Computed values

formula & space group & method & volume [Å³/atom] \\
\hline
In3AgBa2 & Cm & DFT (r2SCAN) & 31.7 \\
Y3P2Te & P-3m1 & DFT (r2SCAN) & 24.9 \\
SnNiAc2O6 & P21/c & r2SCAN+U & 13.5 \\
hexagonal erbium disilicide & - & DFT (r2SCAN) & 18.5 \\
NiSrH4 & Cmcm & DFT (r2SCAN) & 9.8 \\
RuAcPN & P4/nmm & DFT (r2SCAN) & 16.8 \\
Tl2PtBr4Cl2 & C2/m & r2SCAN+rVV10 & 28.0 \\
Sr2PaS5H & Cmc21 & DFT (r2SCAN) & 23.7 \\
TlTbMgBr6 & P-31c & r2SCAN+rVV10 & 33.7 \\
WCrO4 & Cmmm & r2SCAN+U & 10.7 \\
Sc2Cu2Ag & P4/mbm & DFT (r2SCAN) & 17.2 \\
CsCuNpTe3 & Cmcm & r2SCAN+rVV10 & 34.5 \\
Ba2AuZn3Al4 & P-4m2 & DFT (r2SCAN) & 22.6 \\
Sn5In6Ba3 & Pmmn & DFT (r2SCAN) & 31.8 \\
AlCuCa & Pnma & DFT (r2SCAN) & 19.7 \\
PtMgBa2O6 & Fm-3m & DFT (r2SCAN) & 13.2 \\
Al2Ga2Sr & P4/nmm & DFT (r2SCAN) & 21.2 \\
YRhCu4 & Cmmm & DFT (r2SCAN) & 14.8 \\
NiZnRb2F6 & Fm-3m & r2SCAN+U & 13.7 \\
Zn6TiZr2 & P6/mmm & DFT (r2SCAN) & 16.4 \\
Bi2RhNi & P-3m1 & DFT (r2SCAN) & 20.2 \\
PdHf2Sb & P21/m & DFT (r2SCAN) & 20.7 \\
InCuRu2Sc4 & R-3m & DFT (r2SCAN) & 17.8 \\
Ga2ZnLa8 & C2/m & DFT (r2SCAN) & 30.8 \\